compound  symmetry  method  CBM effective mass [m₀]
Rb₃SiTe₃  C2/m, monoclinic  r2SCAN+rVV10  0.61
Li₃GaP₂  Ibam, orthorhombic  DFT-r2SCAN  0.38